Computed values

According to LAK on r2SCAN geometries, 3C-SiC:Zn (F-43m, [Zn] = 3.0×10²¹ cm⁻³, 6.25% of C sites) (neutral dopants on a regular lattice, r2SCAN cell of the dopant-free crystal, SOC off) (remark: not checked against measurements; the valence band edge is ill-defined) has a computed Zn p in-gap level position (majority spin, mean) relative to the valence band maximum of 1.18 eV, a computed bottom of the majority-spin zinc p level in the gap above the valence band edge of 0.80 eV, a computed maximum energy of the majority-spin Zn p-derived gap states above the VBM of 1.58 eV, a filling fraction of the majority-spin Zn p impurity level within the gap of 100 % and a percentage of the majority-spin Zn p in-gap level residing on the Zn atom of 29 %.

At the r2SCAN+rVV10 level, MoF6 adsorbed on GaN(0001) with OH on 3/4 of the top Ga atoms and H2O on the remaining 1/4 (non-dissociative adsorption, θ = 0.95 nm⁻²) (remark: partly dissociated, with a bond stretched by over 18%; the slab has an unscreened polarization field; the surface is metastable, as it has a lower form; at best metastable, as a reacted form is lower in r2SCAN+rVV10; a bond of the surface opens) shows a net atoms-in-molecules (Bader) charge on the adsorbate of -0.73 e and a vacuum-level change caused by the adsorbate of 0.90 eV.

According to r2SCAN molecular dynamics, the recoil ejection of GaCl from the surface of rearranged form of bare β-Ga2O3(010), then modified (O replaced by 2 Cl: 0.7 per nm²) (outward-normal kick to the whole GaCl group incl. shared ligands, 3 Ga-O and 1 Cl-Ga bonds to the surface, Ga 0.93 Å below the highest atom, 1.37 nm² cell, 0 K, one trajectory, 10.31 eV recoil, departing fragment = kicked atoms plus ligands that stayed on them, minus any that broke away) has a restoring force on the departing fragment at 148.15 fs of 0.77 eV/Å and a restoring force on the departing fragment at 193.15 fs of 2.63 eV/Å.

At the r2SCAN+rVV10 on r2SCAN geometries level, cleavage through a sheet of interstitial He in the (111) plane of Rh (space group Fm-3m) (4.0 He per nm² or 1 per 4 primitive cells of the plane, neutral cell, cut between atomic planes 2.19 Å apart) (remark: not checked against measurements; r2SCAN probably overstates the clean faces' magnetism) shows a change in rigid work of separation per He atom relative to the pure crystal of -3.43 eV, a rigid-block cohesive strength estimated at the separation of maximum traction in r2SCAN of 19.4 GPa and a relative change in peak traction compared with the pure crystal, estimated at the r2SCAN peak opening of -47.7 %.